Simulation summary

Q: What does PBE give for cadmium(II) telluride (CdTe) (at 4.5 GPa)?
A: The mean electron mass is 0.07 electron masses.
Experimentally, CdTe (zincblende, F-43m) at ambient pressure has an electron mass of 0.11 m_e (300 K).

Task: estimate the PBEsol result for rock-salt ScAs (space group Fm-3m) (at 10 GPa).
Answer: Poisson's ratio (Hill average) 0.277, longitudinal speed of sound in a polycrystal 6.367 km/s, transverse speed of sound in a polycrystal 3.537 km/s and elastic Debye temperature 446.3 K